Calculated properties

ωB97X-D3(BJ) predicts that IrCl3 + (CH3)2NNH2 → Ir(CH3N(CH3)NH)Cl2 + HCl (protonolysis, gas phase) has an internuclear separation of the reacting Ir–Cl bond in the first reactant of 2.18 Å, a Mayer bond order of the first reactant's reacting iridium–chlorine bond of 1.14, a Hirshfeld partial charge on the Ir atom of the first reactant of 0.28 e, a length of the reacting H–N bond in the second reactant of 1.01 Å and a H–N Mayer bond order in the second reactant (reacting bond) of 0.99. ωB97X-D3(BJ) predicts that the gas-phase ligand exchange Ir(acac)(cod) + Al(CH3)2Cl → Ir(cod)Cl + Al(acac)(CH3)2 (acac: acetylacetonate, cod: 1,5-cyclooctadiene) has a r_Ir–Cl (new bond in product 1) of 2.29 Å, a Mayer bond index for the Ir-Cl bond formed in the first product of 0.84, a Hirshfeld charge of Ir in the first product of 0.24 e, a new Al–O bond length in the second product of 1.85 Å, a Mayer bond order of the new Al-O bond in the second product of 1.34 and a Hirshfeld atomic charge of Al in the second reaction product of 0.50 e.